| Compound | Symmetry | Method | Nearest-neighbor Al-Al distance [angstrom] | Shortest aluminum-zirconium distance [angstrom] | Nearest-neighbor Zr-Zr distance [angstrom] |
|---|---|---|---|---|---|
| Zr4Al3 | P6/mmm | rev-vdW-DF2 | 2.712 | 3.051 | 2.576 |